DFT results

[r2SCAN meta-GGA] gamma-copper monoiodide (space group No. 216): volumetric mass density = 5.799 g cm⁻³, mean nearest-neighbor separation = 2.607 Å, a = 6.020 Å, ⟨d⟩ from the I site to its 4 NNs = 2.607 Å [experiment: density 5.62 g/cm³ (marshite, 298 K), a = 6.043 Å (sphalerite, 298 K)]